Simulation summary

Q: What does r2SCAN+rVV10 give for a Pd(Co) center in cubic CoVSi in F-43m (with 25% palladium)?
A: The computed widest gap near the Fermi level is 0.695 eV and the computed gap between filled and empty levels is 0.000 eV.

Q: What does GGA-PBE give for rhombohedral HfCaO2F2 in R3m?
A: The volume is 12.5 Å³/atom.

Task: estimate the rev-vdW-DF2 result for As substituting for Se (next to 3 Ti) in TiMoS2Se2 in P3m1 (1 in 8).
Answer: density of states within about 0.4 eV of the Fermi level 0.372 states/eV per atom

Task: estimate the GGA-PBE result for L12 PdAu3 in Pm-3m (remark: doubtful).
Answer: density of states within about 0.2 eV of the Fermi level 0.316 states/eV per atom

Task: estimate the PBE+D3(BJ) result for monoclinic LaNdBr4 in C2/m.
Answer: volume 28.5 Å³/atom

Q: What does GGA-PBEsol give for a (10-11)-oriented surface of hcp yttrium (slab thickness = 10.9 Å)?
A: The surface energy is 1.08 J/m2.

Task: estimate the PET-OMat-S (machine-learned potential) result for rhombohedral CaSiGe in R3m.
Answer: energy of mixing from CaSi2 and CaGe2 in the R-3m structure 13.88 meV/atom

Q: What does r²SCAN give for a (0 1 0)-oriented surface of orthorhombic ordered NiSi0.5Ge0.5 in Pmc21 (slab thickness = 5.7 Å)?
A: The density of states within about 0.2 eV of the Fermi level is 0.604 states/eV per atom.

Task: estimate the GGA-PBEsol result for Zn substituting for Al in MoAlB in C2/c (1 in 10).
Answer: substitution energy 0.36 eV

Task: estimate the LAK result for rhombohedral ordered Mg0.5Zn0.5SiO3 in R3 (remark: doubtful: it includes the strain energy of another functional's geometry).
Answer: energy of formation -2.68 eV/atom

Task: estimate the RPBE result for a (0 1 0)-oriented surface of marcasite iron ditelluride (slab thickness = 6.3 Å) (remark: doubtful).
Answer: density of states at the Fermi level 0.674 states/eV per atom

Q: What does GGA-PBE give for an Ag(Pt) center in half-Heusler yttrium platinum bismuthide (1/8 substitution) (remark: doubtful: it includes the strain energy of another functional's geometry)?
A: The substitution energy is 1.92 eV.

Task: estimate the HSE06@PBE result for a (11-20)-oriented surface of trigonal ordered PbS0.5Se0.5 in P3m1 (slab thickness = 5.0 Å).
Answer: electron affinity 2.55 eV

Task: estimate the GGA-PBE result for a film, in (001) orientation, of Al2Cu3 (t_film ≈ 10 Å, surface ∥ parent {103}_tet).
Answer: density of states within about 0.2 eV of the Fermi level 0.310 states/eV per atom

Q: What does GGA-PBE give for a (10-10)-oriented surface of rhombohedral BaCP2 in R-3m (slab thickness = 9.0 Å) (remark: doubtful: it includes the strain energy of another functional's geometry)?
A: The surface energy is 0.10 J/m2.

Task: estimate the r2SCAN+rVV10 result for the (11-20) surface of Pd2BiSb in P-6m2 (10.5 Å film).
Answer: work function 4.60 eV

Task: estimate the PET-MAD-S 1.6 (machine-learned potential) result for the (110) surface of β-HgS in F-43m (6.2 Å film).
Answer: surface energy 0.28 J/m2

Task: estimate the r²SCAN result for a neutral Al-on-Cu antisite (next to 7 Al and 4 Cu) in AgCu4Al5 in Cm (30-atom cell).
Answer: density of states within about 0.4 eV of the Fermi level 0.216 states/eV per atom

Task: estimate the PET-MAD-S 1.6 (machine-learned potential) result for orthorhombic HgCs2TeS in Pmc21.
Answer: energy of formation -1.00 eV/atom

Task: estimate the r²SCAN result for an I(S) center in tetragonal ordered HgS0.25Te0.75 in I-42m (1/4 substitution).
Answer: lattice constant a 6.504 Å, lattice constant c 12.96 Å, mean distance from the doped site to its 4 nearest neighbours 3.167 Å and change in volume per atom 3.769 %

Q: What does DFT-LDA give for the (110) surface of zinc-blende AlAs in F-43m (6.1 Å film)?
A: The surface energy is 0.96 J/m2.

Q: What does PBEsol+D3 give for a (1 0 0)-oriented surface of tetragonal ordered Ge0.5Si0.5O2 in P-421m (slab thickness = 6.5 Å)?
A: The ionization energy is 8.50 eV.

Q: What does GGA-PBE give for a Sb(Hf) center in hexagonal Ni3Hf in P63/mmc (1/6 substitution)?
A: The lattice constant a is 5.277 Å, the lattice constant c is 4.295 Å, the mean distance from the doped site to its 12 nearest neighbours is 2.657 Å and the change in volume per atom is 0.131 %.

Task: estimate the GGA-PBEsol result for a (0 0 1)-oriented surface of pyrite-type gold diantimonide (slab thickness = 10.0 Å).
Answer: surface energy 0.45 J/m2

Task: estimate the GGA-PBEsol result for cubic PbZrBa2O6 in Fm-3m.
Answer: shear modulus (Hill average) 79.86 GPa, Young's modulus (Hill average) 201.7 GPa, elastic constant C11 263.3 GPa, elastic constant C12 80.68 GPa and elastic constant C44 73.03 GPa

Task: estimate the GGA-PBE result for a neutral V(N) center (next to 1 Al) in rhombohedral ordered In0.5Al0.5N in R3m (vs. pure elements, 28 atoms/cell).
Answer: defect formation energy 1.59 eV

Q: What does r2SCAN+D3(BJ) give for a two-dimensional (2D) nanosheet of 2H-WSSe in P63mc (3L)?
A: The cleavage energy is 0.54 J/m2.

Task: estimate the GGA-PBE result for the (110) surface of CoRhAl2 in P4/mmm (10.4 Å film).
Answer: density of states within about 0.2 eV of the Fermi level 0.458 states/eV per atom, spin polarisation near the Fermi level -15.41 % and largest spin moment on one atom 0.480 μB

Q: What does HSE06@PBE give for a (0 1 0)-oriented surface of orthorhombic Cd3S2Se in Imm2 (slab thickness = 18.8 Å)?
A: The computed band gap is 1.92 eV.

Q: What does GGA-PBEsol give for a (1 1 0)-oriented surface of B2 nickel monoaluminide in Pm-3m (slab thickness = 6.1 Å)?
A: The computed band gap is 0.00 eV.
Measurements on bulk NiAl (CsCl structure, Pm-3m) find a band gap of 0 eV (metallic, no gap).

Task: estimate the DFT-LDA result for a two-dimensional (2D) nanosheet of 3R-MoSSe (number of layers: 1) (remark: doubtful).
Answer: electron affinity 4.01 eV

Q: What does rev-vdW-DF2 give for a two-dimensional (2D) nanosheet of monoclinic ReMo3S5Te3 in Cm (number of layers: 1)?
A: The density of states within about 0.2 eV of the Fermi level is 0.446 states/eV per atom.